the study of a defect (r²SCAN, against HSE06's band edges) run on Zn3BeSe4 (space group P-43m), Mo on Zn's site finished: mid-gap defect formation energy in the most favourable chemical-potential limit = 2.75 eV
the study of a defect (r²SCAN+rVV10, against HSE06's band edges) run on tetragonal MgHg2Cd2Se5 (space group I-4m2, No. 119), copper interstitial (Cu_i) finished: mid-gap defect formation energy in the most favourable chemical-potential limit = 0.46 eV, formation energy of the interstitial with the Fermi level at midgap, referenced to the pure element = 0.46 eV
the study of a defect (r²SCAN, against HSE06's band edges, with one trapped carrier's self-interaction removed) run on rhombohedral perovskite BiAlO3, sodium interstitial (Na_i) finished: mid-gap defect formation energy in the most favourable chemical-potential limit = 3.67 eV, formation energy of the interstitial with the Fermi level at midgap, referenced to the pure element = 1.86 eV
the study of a defect (r²SCAN, against HSE06's band edges) run on Zn3Mo2O9 (space group P21/m), interstitial N finished: mid-gap defect formation energy in the most favourable chemical-potential limit = 4.23 eV, formation energy of the interstitial with the Fermi level at midgap, referenced to the pure element = 3.20 eV
the study of a defect (r²SCAN+rVV10, against HSE06's band edges) run on orthorhombic HoSeBr (space group Pmmn, No. 59), cobalt interstitial (Co_i) finished: mid-gap defect formation energy in the most favourable chemical-potential limit = 1.19 eV, formation energy of the interstitial with the Fermi level at midgap, referenced to the pure element = 1.19 eV
the study of a defect (r²SCAN, against HSE06's band edges) run on monoclinic Ti9SnO20 (space group C2/m, No. 12), gold substituting for titanium (Au_Ti) finished: mid-gap defect formation energy in the most favourable chemical-potential limit = 3.15 eV
the study of a defect (r²SCAN, against HSE06's band edges) run on ilmenite-type CuVO3 (space group R-3, No. 148), scandium substituting for vanadium (Sc_V) finished: mid-gap defect formation energy in the most favourable chemical-potential limit = 1.65 eV
the study of a defect (r²SCAN, against HSE06's band edges) run on tetragonal Zn2GeSiP4 (space group I-4, No. 82), tin substituting for silicon (Sn_Si) finished: mid-gap defect formation energy in the most favourable chemical-potential limit = 0.31 eV, mid-gap defect formation energy minimised over sites and allowed chemical potentials = 0.31 eV